Computed values

- rhombohedral Y₂TiN₂ (R-3m): r2SCAN meta-GGA density 5.35 g/cm³, energy above competing phases 241 meV/atom, cohesive energy 5.87 eV/atom, states at Fermi level 0.24 per eV per atom
- rhombohedral Rb₂SnAs₂O₆ (R-3m): r2SCAN+rVV10 density 5.08 g/cm³, energy above competing phases -8 meV/atom, cohesive energy 4.34 eV/atom
- AgNiPd2O6 (C2/m): r2SCAN meta-GGA density 6.01 g/cm³, energy above competing phases 42 meV/atom, cohesive energy 3.85 eV/atom
- trigonal Hg₅Se₄S (P3m1): r2SCAN+rVV10 density 7.92 g/cm³, energy above competing phases 36 meV/atom, cohesive energy 1.97 eV/atom, states at Fermi level 0.01 per eV per atom
- Heusler Co2FeGe (Fm-3m): r2SCAN meta-GGA density 8.83 g/cm³, energy above competing phases -23 meV/atom, cohesive energy 4.69 eV/atom, states at Fermi level 0.15 per eV per atom
- cubic Ga₄Sb₃P (P-43m): r2SCAN+rVV10 density 5.36 g/cm³, energy above competing phases 51 meV/atom, cohesive energy 3.24 eV/atom
- Fe5Ni4 (I4/mmm): r2SCAN meta-GGA density 8.41 g/cm³, energy above competing phases 43 meV/atom, cohesive energy 4.70 eV/atom, states at Fermi level 0.44 per eV per atom
- orthorhombic CaNiIn₃ (Pnma): r2SCAN meta-GGA density 6.63 g/cm³, energy above competing phases 51 meV/atom, cohesive energy 3.18 eV/atom, states at Fermi level 0.33 per eV per atom
- monoclinic dithallium tritelluride (Tl₂Te₃) (C2/c): vdW-DF-cx density 8.17 g/cm³, energy above competing phases -4 meV/atom; vs expt.: Tl2Te3 (monoclinic, Cc): density 7.988 g/cm³ (X-ray density, X-ray diffraction)
- Li4Cr5Ti3O16 (P2): r2SCAN+U density 4.01 g/cm³, energy above competing phases 6 meV/atom
- orthorhombic ScOsB₂ (Pnma): r2SCAN meta-GGA density 9.47 g/cm³, energy above competing phases -22 meV/atom, cohesive energy 6.87 eV/atom, states at Fermi level 0.32 per eV per atom
- SrRhF6 (P-1): r2SCAN meta-GGA density 4.97 g/cm³, energy above competing phases -56 meV/atom, cohesive energy 4.28 eV/atom
- orthorhombic SrPdPb (Pnma): r2SCAN meta-GGA density 8.52 g/cm³, energy above competing phases -21 meV/atom, cohesive energy 3.58 eV/atom, states at Fermi level 0.45 per eV per atom
- β-silver orthovanadate: r2SCAN meta-GGA density 6.00 g/cm³, energy above competing phases 37 meV/atom, cohesive energy 4.29 eV/atom
- ZnGeF6 (R-3): r2SCAN meta-GGA density 4.44 g/cm³, energy above competing phases -99 meV/atom, cohesive energy 3.98 eV/atom
- tetragonal Hf₂SbO₂ (I4/mmm): r2SCAN meta-GGA density 11.04 g/cm³, energy above competing phases 107 meV/atom, cohesive energy 6.61 eV/atom, states at Fermi level 0.26 per eV per atom
- Ta3O7F (Cmmm): r2SCAN meta-GGA density 8.44 g/cm³, energy above competing phases -1 meV/atom, cohesive energy 7.22 eV/atom
- cubic magnesium indium sulfide (MgIn₂S₄) (Fd-3m): r2SCAN+rVV10 density 4.07 g/cm³, energy above competing phases -10 meV/atom, cohesive energy 3.83 eV/atom; vs expt.: density 4.132 g/cm³ (spinel, X-ray density)
- monoclinic Sc₃AsTe₂ (C2/m): r2SCAN+rVV10 density 5.45 g/cm³, energy above competing phases 41 meV/atom, cohesive energy 4.89 eV/atom, states at Fermi level 0.56 per eV per atom
- orthorhombic Cr₂GeTeO₈ (Cmmm): r2SCAN+U density 5.88 g/cm³, energy above competing phases 39 meV/atom
- cubic Ti₃InB (Pm-3m): r2SCAN meta-GGA density 5.54 g/cm³, energy above competing phases 21 meV/atom, cohesive energy 5.00 eV/atom, states at Fermi level 0.29 per eV per atom
- Zr3BN (Cmcm): r2SCAN meta-GGA density 6.60 g/cm³, energy above competing phases 74 meV/atom, cohesive energy 6.68 eV/atom, states at Fermi level 0.54 per eV per atom
- hexagonal Rh₂SnAs (P-6m2): r2SCAN meta-GGA density 9.43 g/cm³, energy above competing phases 139 meV/atom, cohesive energy 4.69 eV/atom, states at Fermi level 0.46 per eV per atom
- hexagonal CaSc₉ZrO₁₅(BO₃) (P6₃/m): r2SCAN meta-GGA density 3.87 g/cm³, energy above competing phases 55 meV/atom, cohesive energy 7.05 eV/atom
- tetragonal LaSc₄Cu₅ (P4/mmm): r2SCAN meta-GGA density 5.83 g/cm³, energy above competing phases 23 meV/atom, cohesive energy 4.18 eV/atom, states at Fermi level 0.64 per eV per atom
- Pa2Pt (Fmmm): r2SCAN meta-GGA density 16.01 g/cm³, energy above competing phases 18 meV/atom, cohesive energy 6.78 eV/atom, states at Fermi level 1.40 per eV per atom
- rhombohedral terbium monobromide (TbBr) (R-3m): r2SCAN+D4 density 6.43 g/cm³, energy above competing phases 12 meV/atom
- orthorhombic Sm₃Rh₃Al (Cmcm): r2SCAN meta-GGA density 8.79 g/cm³, energy above competing phases -2 meV/atom, states at Fermi level 0.49 per eV per atom
- orthorhombic Ti₂CN (Imma): r2SCAN meta-GGA density 5.17 g/cm³, energy above competing phases 6 meV/atom, cohesive energy 6.94 eV/atom, states at Fermi level 0.30 per eV per atom
- orthorhombic LuNiAl₂ (Cmcm): r2SCAN meta-GGA density 7.13 g/cm³, energy above competing phases -42 meV/atom, cohesive energy 4.72 eV/atom, states at Fermi level 0.37 per eV per atom
- NbTe4 (P4/ncc): r2SCAN+rVV10 density 6.75 g/cm³, energy above competing phases -28 meV/atom, cohesive energy 3.74 eV/atom, states at Fermi level 0.15 per eV per atom
- CeBi2O4Se (P4/mmm): r2SCAN+rVV10 density 8.82 g/cm³, energy above competing phases 18 meV/atom, cohesive energy 5.04 eV/atom